{"formula": "zero-bias junction of FE Hf0.5Zr0.5O2(001) (Pca2_1) with Ti-terminated TiN(111) on both sides", "case": "8 cation planes thick, ordered alloy, rock-salt TiN strained to fit the film, abrupt single-domain model, polarization counted from cubic fluorite, with Ti in place of all the outermost cations at its top interface, polarized away from the top interface", "xc": "LDA on r2SCAN+rVV10 geometries", "remark": "not checked against measurements; the film became distorted at an interface; the reference film became distorted at an interface", "top-interface n-type SBH change from its stoichiometric value [eV]": 0.36}